{"compound": "Li2TlYBr6", "space_group": "R3", "method": "r²SCAN+rVV10 shifted to the HSE06 gap", "index of refraction at 589 nm for light polarized perpendicular to the c-axis": 1.99, "refractive index n_c at 589 nm": 1.96}
{"compound": "CdSnF6", "space_group": "R-3", "method": "r2SCAN meta-GGA", "shear modulus of elasticity [GPa]": 16.2, "Young's modulus (Y) [GPa]": 37.2, "ν": 0.15, "volumetric mass density [g/cm^3]": 4.78, "bulk modulus under hydrostatic loading [GPa]": 14.1, "Ranganathan–Ostoja-Starzewski anisotropy index": 6.1}
{"compound": "Ti10Si7", "space_group": "P-31m", "method": "r2SCAN meta-GGA", "Ti–Si nearest-neighbor distance [Å]": 2.43, "shortest Ti–Ti distance [Å]": 2.61}
{"compound": "Y2RuIrZn", "space_group": "Imm2", "method": "r2SCAN meta-GGA", "per-atom electron population of the occupied Zn(3d) states": 9.9, "DOS-weighted average of E − E_F over occupied Zn 3d states [eV]": -7.10}